{"formula": "amorphous InGaZnO4 of low density (4.75 g/cm³)", "case": "Zn atom (neighbours O at 1.86, 1.88 and 2.02 Å; H at 1.65 Å; nearest metal Ga at 3.06 Å; 1.65 Å from the defect) at interstitial H (charge 0; as H on metal; nearest metals Zn at 1.6 Å, In at 2.1 Å, Zn at 3.2 Å, In at 3.5 Å and Ga at 3.6 Å)", "xc": "HSE06 on r2SCAN geometries", "remark": "a learned potential made the glass; the structure isn't a minimum in HSE06; the isotropic part lacks core polarization; this form is never the stable one in HSE06", "a_iso(⁶⁷Zn) [MHz]": -92.0, "⁶⁷Zn hyperfine tensor eigenvalue closest to zero [MHz]": -75.0, "principal value of A(⁶⁷Zn) with the second-largest magnitude [MHz]": -86.0, "⁶⁷Zn hyperfine tensor eigenvalue of greatest magnitude [MHz]": -115}